Calculated properties

scission by aqueous HF<sub>2</sub>⁻ of the Hf–N bond in a Hf(OH)<sub>3</sub>-NH<sub>2</sub> cluster modeling the oxidized surface of hafnium nitride, 3 added explicit waters, c(etchant) = 1 mol/L, via initial addition of the new group to the metal; r2SCAN-D4/SMD//B3LYP-D4 (remark: this method missed its lab check; includes the metal's uptake of water; the metal may hold too few waters); free energy of the product complex with respect to the isolated reactants at 25 °C: -176.2 kJ mol⁻¹
reaction Al(CH<sub>3</sub>)<sub>3</sub>Cl* + Cu* → Al(CH<sub>3</sub>)<sub>2</sub>Cl* + Cu(CH<sub>3</sub>)* on Al/Cu-terminated θ-CuAl<sub>2</sub>(101); harmonic transition-state theory on RPBE//rev-vdW-DF2 (remark: the barrier may be too low, as DFT didn't follow the whole path); log10 of the site-normalized backward rate constant in s⁻¹ at unit coverages, 300 °C: 7.3
Si0.5Ge0.5(100)-(2×1), with one H on each dimer atom, etch step (*Si)Si(OH)3 + H2O(g) → *SiH + Si(OH)4(g) (H2O breaking the last Si-Si back bond; once the site has reacted with 2 H2O), at the Si that starts bonded to O at 1.63, O at 1.64, O at 1.64 and Si at 2.35 Å, whose 2.35 Å bond breaks, 1.22 nm² cell; HSE06-D3(BJ)//r2SCAN+rVV10 (remark: its k-points omit Γ, so the gap may be too wide; may include the relief of strain in an etched pit; one random arrangement of the alloy); calculated thin-slab E<sub>gap</sub> incl. surface states after reaction and desorption of any volatile product: 2.23 eV; slab HOMO energy vs. vacuum after reaction, with any gas-phase product removed: -5.28 eV; E<sub>LUMO</sub> of the reacted slab (E<sub>vac</sub> = 0, any gas product removed): -3.05 eV
amorphous As2Se3, one N2 molecule, at one cell's bottleneck, centred 2.36 Å from the nearest atom of the undisturbed glass, closest contact N to Se 2.76 Å; r2SCAN+rVV10 (remark: not checked against measurements; a learned potential made the glass; one of the path's saddles is unconfirmed, so the barrier may be too low; a lower path may be missing); permeation activation energy E<sub>P</sub> (maximum along the most favorable pathway through the glass, measured from the free gas): 1.04 eV; energy barrier for diffusion along the easiest path through the glass (highest point minus lowest-energy site): 1.14 eV; ZPE correction to the permeation barrier: 0.04 eV
a single O adatom on Hf(0001); DFT (PBEsol) (remark: not checked against measurements); adsorption energy referenced to the isolated gas-phase atom (negative if bound): -9.452 eV
single platinum atom on the (111) face of gold; transition-state theory on PBEsol with r2SCAN+rVV10's prefactor (remark: the same calculation in r2SCAN+rVV10 missed its lab check on barriers); hopping rate per path in the easiest direction at 25 °C: 2.7e+09 s⁻¹; hopping rate per path in the easiest direction at 100 °C: 1e+10 s⁻¹; hopping rate per path in the easiest direction at 250 °C: 4.9e+10 s⁻¹
N dangling bond (backed by two Si) near the interface of Si<sub>3</sub>N<sub>4</sub> on Si(001), 1.6 Å into the amorphous Si3N4 from interface 1, total charge 0, reaction: N-H → bare N + H in a nearby bond; hybrid DFT (HSE06) (remark: one path at one site in one model; the bonds that change differ from those named; not checked against measurements); activation barrier in the forward direction: 2.40 eV
orthorhombic titanium disilicide in Fddd, no. 70, random substitution of silicon by sulfur, Si-site fraction 9%, overall site fraction 6.2/100; DFT (PBEsol); RMS atomic displacement from lattice sites: 0.07 Å; maximum principal strain of any cell against the equal-volume ideal crystal, uncertainty up to 2 percentage points: 0.4 %
reaction Ir(cod)(Cp)* → Ir(Cp)* + cod* on Ir(211), cod: 1,5-cyclooctadiene; RPBE//rev-vdW-DF2 (remark: this method puts whole depositions too far uphill; an adsorbate's ring lies on the surface, and has nearly left its metal); reaction energy with each species adsorbed separately: -1.78 eV
bare (010) surface of NiSi (space group Pnma, b < a and b < c), C atom (bonded to 3 H and O; one of 4 alike) of intact adsorbed Ti(OMe)4, adsorption density 0.89 nm⁻²; r2SCAN ΔSCF on r2SCAN+rVV10 geometries (remark: its lab check passed, but had no case like this; the thin slab distorts; the surface is metastable, as it has a lower form; partly dissociated, with a bond stretched by over 18%); C 1s core-level binding energy relative to E<sub>F</sub> (calibrated against one experimental peak): 286.84 eV
a-In-Zn-O (cation ratio In:Zn = 2:1), In atom (bonded to 6 O at 2.10 to 2.28 Å), melt-quench model no. 6, without defects; HSE06 on r2SCAN geometries (remark: such values missed their lab check, which had only other elements; a learned potential made the glass); quadrupole coupling constant C_Q of ¹¹⁵In: 93 MHz
reaction MoCp(CO)2(NO)* + O* → MoCp(CO)(NO)* + CO2* on Mo(110) precovered with 4.6 O per nm², in-plane cell area 1.75 nm²; RPBE//rev-vdW-DF2 (remark: the barrier may be too high, as the path starts above the reactants' lowest state; the clean surface's cell may differ in width; the clean surface's value is doubtful); E<sub>TS</sub>(covered) − E<sub>TS</sub>(clean), both relative to the gas phase: 1.05 eV
CoSi2 in Fm-3m, added Si atom, having taken the site of one Co, which it pushed off; LAK + defect scattering theory (remark: not checked against measurements; less reliable, as a host atom has left its site); Δρ<sub>0</sub>/c in the dilute limit: 15.6 μΩ cm per at.%
cubic hafnium nitride in Fm-3m, no. 225, Sn in solid solution, element-rich limits at μ<sub>i</sub> = μ<sub>i</sub>(pure element) or where a vacancy formation energy reaches zero, other compounds neglected; RPBE on r2SCAN geometries (remark: not checked against measurements); Hf-rich equilibrium activation enthalpy of interstitial diffusion, with its most stable site as the zero of energy: 9.68 eV; N-rich equilibrium activation enthalpy of interstitial diffusion, with its most stable site as the zero of energy: 10.45 eV
F on O's site in amorphous In-Ga-Zn oxide (In:Ga:Zn = 1:3:6), at an O site originally bonded to Ga at 1.82 Å, Ga at 1.83 Å, Zn at 1.98 Å; DFT (r2SCAN) (remark: a learned potential made the glass; not checked against measurements; one site in one model); Fermi level, counted upwards from the conduction band minimum, at which the ion takes two electrons and parts into a neutral O vacancy and a distant ion (charge +1): 0.18 eV
orthorhombic hafnium oxide in Pca2<sub>1</sub>, no. 29, polar orthorhombic, axes b < c < a, shear on the (001) plane along [010], other stress components relaxed; DFT (r2SCAN); true (Cauchy) shear stress when sheared by 1.4%: 1.40 GPa; true (Cauchy) shear stress when sheared by 3.5%: 3.47 GPa; true (Cauchy) shear stress when sheared by 7%: 6.75 GPa; true (Cauchy) shear stress when sheared by 8.8%: 8.23 GPa; true (Cauchy) shear stress when sheared by 10.5%: 9.42 GPa; true (Cauchy) shear stress when sheared by 10.9%: 9.55 GPa
amorphous InGaZnO_x (In/Ga/Zn molar ratio 10/1/1), In atom (bonded to 6 O at 2.13 to 2.36 Å), melt-quench model no. 5, without defects; DFT (r2SCAN) (remark: such values missed their lab check, which had only other elements; a learned potential made the glass); quadrupole coupling constant C_Q of ¹¹⁵In: -135 MHz; asymmetry parameter of the nuclear quadrupole interaction: 0.36
gaseous ZrCl3(Me-amd), name: trichloro(N,N'-dimethylacetamidinato)zirconium; binary-encounter-Bethe (BEB) theory on G0W0 levels//ωB97X-D3(BJ) (remark: not checked against measurements); total ionization cross section at an incident electron energy of 70 eV: 29.9 Å²; total ionization cross section at an incident electron energy of 100 eV: 28.9 Å²; total ionization cross section at an incident electron energy of 200 eV: 22.7 Å²; total ionization cross section at an incident electron energy of 500 eV: 13.2 Å²; total ionization cross section at an incident electron energy of 1000 eV: 7.95 Å²
water attack on cluster-modeled SiGe (Si(GeH<sub>3</sub>)(OH)<sub>2</sub>-GeH<sub>3</sub>) with Si-Ge bond rupture in aqueous solution, in neat water with 2 additional explicit waters, associative route; ωB97M-V/SMD//B3LYP-D4 (remark: this method missed its lab check; ωB97M-V's barriers for Ge and SiGe are far above those from measured etch rates); electronic part (gas phase) of the Gibbs activation barrier at 25 °C: 69.2 kJ mol⁻¹; implicit solvation contribution to the free energy barrier at 25 °C: -19.7 kJ mol⁻¹; zero-point correction to the Gibbs free energy barrier at 25 °C: -11.9 kJ mol⁻¹; ΔH<sub>therm</sub> contribution to ΔG‡(25 °C): -2.0 kJ mol⁻¹; −TΔ‡S (25 °C): 43.8 kJ mol⁻¹
orthorhombic titanium monosilicide in Pnma, no. 62, Br interstitial defect (Br<sub>i</sub>), alternative low-energy site, Br kicks out a host Si atom and occupies its site, coordinated by 5 Ti and 2 Si, 0.59 Å from the nearest ideal Si position, with host Si displaced off-lattice; DFT (r2SCAN) (remark: rough, from a coarse k-mesh); trace of the relaxation volume tensor: 28.0 Å^3
α-cristobalite SiO<sub>2</sub>(101) surface with 4.9 single silanol groups per nm², band of the bend of OH bonded to Hf and Si (the higher in wavenumber of 2 such; one mode per cell) at the reacting site after the step Ta-O-H* + HfCl4 → Ta-O-HfCl3* + HCl (earlier: TaCl5 binds at O-H and loses Cl as HCl, then H2O replaces the grafted group's Cl with OH, releasing HCl (four times)), in-plane cell area of 1.6 nm²; rev-vdW-DF2 (remark: not checked against measurements; the product may have lower forms); integrated IR absorption intensity per cell, polarised along the surface normal: 110 km/mol
β-silicon nitride, Ge–C defect pair (Ge<sub>Si</sub>–C<sub>N</sub>), minimum-energy configuration at every charge state; DFT (r2SCAN) (remark: not checked against measurements); ε(+/0) − E<sub>v</sub>: 0.38 eV; shift per unit pressure of the (+1/0) defect level measured from the valence band edge, E<sub>T</sub> − E<sub>V</sub>: 16 meV/GPa; linear pressure coefficient of E<sub>CBM</sub> − ε(+1/0): -2 meV/GPa
interstitial hydrogen in amorphous indium yttrium oxide (In:Y = 5:1), charge state q = +1, hydroxyl with r(O–In) = 2.28, 2.29 Å, r(O–Y) = 2.41 Å and r(H···O) = 1.66 Å to the next O; DFT (r2SCAN) (remark: a learned potential made the glass; this method's wavenumbers just missed their lab check); harmonic O–H bond-stretching wavenumber: 2908 cm⁻¹; O–H distance: 1.004 Å; Bader charge on H: 0.61 e
Mn occupying Si sites at the coincidence-lattice interface of tetragonal MoSi<sub>2</sub>(110) against Ti-terminated TiN(111), most energetically favourable site, 1 impurity atom per 0.71 nm², cell matching 4:9, misorientation 0.1°, strain on TiN 0.9%/0.6%; DFT (r2SCAN) (remark: an idealized interface, with no sites tried inside the TiN); distance from the Mn solute to the nearest Si atom: 2.54 Å; distance from the Mn solute to the nearest Mo atom: 2.65 Å; distance from the Mn solute to the nearest Ti atom: 2.71 Å; Bader charge of the Mn solute: 0.18 e; Hirshfeld magnetic moment of the manganese solute: 3.43 μB; Voronoi cell volume of the Mn solute: 14.4 Å^3